fluorite-type PtGa2 by PBEsol -> elastic stiffness constant C44 28.62 GPa
trigonal HfTiVN3 (space group P3m1, No. 156) by PET-MAD-S 1.6 (machine-learned potential) -> elastic stiffness constant C44 178.3 GPa, Poisson's ratio from the Hill-averaged bulk and shear moduli 0.253, speed of sound (longitudinal, polycrystalline) 7.017 km s⁻¹, v_t (polycrystal) 4.036 km s⁻¹, Θ_D (elastic) 619.5 K
TiN (space group Fm-3m), on the lattice of InN by PBEsol -> elastic stiffness constant C44 118.7 GPa
wurtzite magnesium telluride by PET-MAD-S 1.6+D3(BJ) (machine-learned potential) -> elastic stiffness constant C44 10.55 GPa, Poisson's ratio from the Hill-averaged bulk and shear moduli 0.345, speed of sound (longitudinal, polycrystalline) 3.713 km s⁻¹, v_t (polycrystal) 1.805 km s⁻¹, Θ_D (elastic) 187.9 K